First-principles data

RPBE ΔSCF on r2SCAN+rVV10 geometries run on half-monolayer (2×1) phase of O in triply coordinated sites on Mo(110), surface Mo atom (bonded to H, O and 10 Mo, and to O of the adsorbate; 1.1 Å below the adsorbate-free surface's top heavy atom) beside reacted acetylacetone (enol) (split into C5H7O2 (on Mo) and H (on Mo)), coverage 0.89 × 10¹⁴ cm⁻² (remark: its lab check passed, but had no case like this; other products may be lower) finished: molybdenum 3d5/2 electron binding energy below the Fermi level after calibration against a single experimental peak = 228.22 eV, ΔBE(Mo 3d5/2) vs. the substrate peak = 0.32 eV